ScYAl2O6 (scandium yttrium aluminum oxide) in P-3m1 / SevenNet-l3i5+D3(BJ) (machine-learned potential) / ΔE_f -3.31 eV atom⁻¹
HfZrW2Si2 (hafnium zirconium tungsten silicide) in Amm2 / MACE-MPA-0 (machine-learned potential) (remark: without LO-TO splitting) / highest-frequency Γ mode without LO–TO splitting 374 1/cm